InKSe (space group Cmcm) by HSE06 → cell volume per atom 32 A^3/atom